[LDA] In3B2P2As3 [R3m]: volume per atom = 20.8 Å³ per atom